Within r2SCAN+rVV10, InTi4Se8 (R-3m) is found to have a Se 4p-band center vs. E_F (occupied states) of -3.46 eV.

C17H14BrFO2S (No. 2) was studied in r2SCAN+rVV10, where its E(VB) − E(VB−1) equals 0.00 eV.

Ca2RhNbO6 (No. 14) was studied in r2SCAN meta-GGA, where its n(Rh 4d) per atom summed over filled states equals 7.2, its occupied Rh 4d band centre relative to the VBM equals -2.44 eV, its n(Nb 4d) per atom summed over filled states equals 2.6, its occupied Nb 4d band centre relative to the VBM equals -5.03 eV, its n(O 2p) per atom summed over filled states equals 5.0 and its occupied O 2p band centre relative to the VBM equals -3.70 eV.

Within r2SCAN meta-GGA, Na3Nd2ErS6 (C2/m) is found to have a n(Nd 5d) per atom summed over filled states of 1.8, a n(Er 5d) per atom summed over filled states of 1.8, a n(S 3p) per atom summed over filled states of 4.9 and an occupied S 3p band centre relative to the VBM of -1.39 eV.

Within r2SCAN meta-GGA, CaGa2Sb2O7 (R32) is found to have an electric field gradient V_zz at Ca of -1.85 ×10²¹ V/m², a η_Q(Ca) of 0.00, a Ca NQCC (absolute value) of 1.82 MHz, a highest NQR transition frequency for Ca of 0.390 MHz, an electric field gradient V_zz at Ga of 0.046 ×10²¹ V/m² and a η_Q(Ga) of 0.00.

Within r2SCAN meta-GGA, Ba2MgTaO6 (No. 225) is found to have a net magnetization of 0.085 T and an electron spin polarisation at ε_F of -99 %.

La2CuTe4 (No. 11) was studied in r2SCAN+rVV10, where its n(La 5d) per atom summed over filled states equals 1.9, its n(La 4f) per atom summed over filled states equals 0.2, its La 4f-band center vs. E_F (occupied states) equals -2.10 eV, its n(Cu 3d) per atom summed over filled states equals 9.8, its Cu 3d-band center vs. E_F (occupied states) equals -3.11 eV and its n(Te 5s) per atom summed over filled states equals 1.7.

Within r2SCAN meta-GGA, Zr6RhZn (No. 148) (remark: metallic, and in good metals electrons carry most of the heat) is found to have a Pugh's ratio B/G of 3.13, a longitudinal sound velocity v_L of 4.53 km/s, a transverse speed of sound of 2.14 km/s, a Debye sound velocity v_D of 2.41 km/s, a Θ_D of 262 K and a minimal lattice thermal conductivity (k_min) of 0.66 W/(m K).

Within r2SCAN meta-GGA, ScZnAl (No. 187) is found to have an average Bader volume of Sc of 12.1 Å^3, an average Bader volume of Zn of 24.1 Å^3 and an average Bader volume of Al of 16.7 Å^3.

Ti2Ru3Si (No. 65) was studied in r2SCAN meta-GGA, where its electronic density of states at the Fermi level N(E_F) equals 0.13 per eV per atom.

Within r2SCAN meta-GGA, MnNiZn2 (Fm-3m) is found to have a n(Mn 3d) per atom summed over filled states of 5.8, a Mn 3d-band center vs. E_F (occupied states) of -3.08 eV, a n(Ni 3d) per atom summed over filled states of 9.0, a Ni 3d-band center vs. E_F (occupied states) of -1.79 eV, a n(Zn 3d) per atom summed over filled states of 10 and a Zn 3d-band center vs. E_F (occupied states) of -7.53 eV.

Within r2SCAN meta-GGA, CsSrH2F (No. 123) is found to have an E_hull of 30 meV/atom, a cohesive energy of 3.15 eV per atom and a ρ_calc of 3.58 g/cm^3.

Ba4N2ICl (R-3m) was studied in r2SCAN+rVV10, where its m_e* in the ab plane equals 0.53 m_e and its electron mass parallel to the c-axis equals 0.75 m_e.

Sr2La6Cu3TiO16 (No. 65) was studied in r2SCAN+U, where its maximum sphere-projected spin moment equals 0.65 Bohr magnetons.

Sr2Al2O5 (No. 46) was studied in HSE06 hybrid DFT, where its calculated E_g^dir equals 4.57 eV and its calculated band-gap energy (incl. SOC) equals 4.57 eV.

RbCoCr2O8 (P-1) was studied in r2SCAN+U, where its formation energy equals -1.65 eV per atom.